First-principles data

monoclinic YNbO4 in No. 13 by PBEsol => hole mass (harmonic mean over directions) 1.721 m_e, shear modulus (Hill average) 69.88 GPa, Young's modulus (Hill average) 183.1 GPa, Poisson's ratio (Hill average) 0.310, longitudinal speed of sound in a polycrystal 6.697 km/s
monoclinic MgZnGe2O4 in No. 6 by PBEsol (remark: doubtful) => hole mass (harmonic mean over directions) 4.800 m_e
orthorhombic In2Ga2P3As in No. 38 by PBEsol => hole mass (harmonic mean over directions) 0.117 m_e, shear modulus (Hill average) 38.38 GPa, Young's modulus (Hill average) 97.58 GPa, Poisson's ratio (Hill average) 0.271, Vickers hardness (empirical estimate) 5.796 GPa, longitudinal speed of sound in a polycrystal 5.054 km/s
monoclinic WMoS2Se2 in No. 8, 2D sheet, 3-layer slab by r2SCAN+D3(BJ) => hole mass (harmonic mean over directions) 0.928 m_e
monoclinic AlCl3 in No. 12 by vdW-DF-cx => hole mass (harmonic mean over directions) 1.532 m_e
monoclinic Hf3ZrS5Se3 in No. 6, 2D sheet, 2-layer slab by rev-vdW-DF2 => hole mass (harmonic mean over directions) 0.204 m_e
monoclinic InAlO3 in No. 12 by PBEsol (remark: doubtful) => hole mass (harmonic mean over directions) 3.924 m_e
K3NaTe2 in P-4m2 by LDA (remark: doubtful) => hole mass (harmonic mean over directions) 2.520 m_e
cubic ZrGeSi4N8 in No. 216 by SCAN => hole mass (harmonic mean over directions) 1.638 m_e, energy of mixing from GeSi2N4 and ZrSi2N4 in the Fd-3m structure 26.08 meV/atom
Pb4HfSnSb2O13 in Cm by PBEsol (remark: doubtful) => hole mass (harmonic mean over directions) 1.380 m_e
monoclinic Ge4S2SeTe in No. 6 by PBE => hole mass (harmonic mean over directions) 0.361 m_e
rhombohedral In2SeS in No. 160 by r2SCAN+D3(BJ) => hole mass (harmonic mean over directions) 0.282 m_e
monoclinic MgTiO3 in No. 12 by LDA => hole mass (harmonic mean over directions) 2.606 m_e
litharge (PbO), 2D sheet, 3-layer slab by rev-vdW-DF2 (remark: doubtful) => hole mass (harmonic mean over directions) 4.913 m_e
monoclinic Sn2GeSi2CN8 in No. 6 by LDA (remark: doubtful) => hole mass (harmonic mean over directions) 1.534 m_e
monoclinic Ge2SSe in No. 11 by rev-vdW-DF2 => hole mass (harmonic mean over directions) 0.474 m_e
Li3N in P6/mmm by LDA => hole mass (harmonic mean over directions) 1.335 m_e
orthorhombic NaLaHf2O6 in No. 44 by mBJ (remark: doubtful) => hole mass (harmonic mean over directions) 2.268 m_e
tetragonal Hf3ZrO8 in No. 121 by PBE (remark: doubtful) => hole mass (harmonic mean over directions) 1.282 m_e
Sn2S3Se in Cm, sheet, 2 layers by PBE+D3 (remark: doubtful) => hole mass (harmonic mean over directions) 0.458 m_e
In3Al3P3SbAs2 in P31m by PBE => hole mass (harmonic mean over directions) 0.135 m_e, energy of mixing from InAlPAs and InAlPSb in the P3m1 structure 1.585 meV/atom, shear modulus (Hill average) 31.25 GPa, Young's modulus (Hill average) 79.57 GPa, highest zone-centre vibration of the computed cell 348.8 cm⁻¹
GeSiP2 in Cm by PBE+D3(BJ) => hole mass (harmonic mean over directions) 0.312 m_e
Cs4AgAu3O4 in Fmm2 by PBE (remark: doubtful) => hole mass (harmonic mean over directions) 3.986 m_e
monoclinic Y9ScIn2N12 in No. 12 by PBE => hole mass (harmonic mean over directions) 0.579 m_e, energy of mixing from Y3ScN4 and Y3InN4 in the R-3m structure 6.980 meV/atom
monoclinic Al5Ga3Te3Se3S2 in No. 6 by r²SCAN => hole mass (harmonic mean over directions) 0.347 m_e
rhombohedral GaVC2 in No. 160 by PBEsol => hole mass (harmonic mean over directions) 0.879 m_e, shear modulus (Hill average) 58.02 GPa, Young's modulus (Hill average) 156.8 GPa, elastic constant C11 285.4 GPa, elastic constant C12 146.8 GPa
orthorhombic NaY2CuS4 in No. 63 by PBE => hole mass (harmonic mean over directions) 0.677 m_e
monoclinic MgZn4O5 in No. 8 by PBEsol => hole mass (harmonic mean over directions) 0.564 m_e
monoclinic HgZn7S8 in No. 6 by GLLB-SC => hole mass (harmonic mean over directions) 0.560 m_e
trigonal Si3H in No. 164, 2D sheet, 1-layer-thick film by rev-vdW-DF2 => hole mass (harmonic mean over directions) 0.217 m_e
monoclinic Zn2SnSiN4 in No. 7 by LDA => hole mass (harmonic mean over directions) 0.533 m_e
monoclinic AlSe in No. 12, 2D sheet, 2-layer slab by r2SCAN+D3(BJ) => hole mass (harmonic mean over directions) 1.199 m_e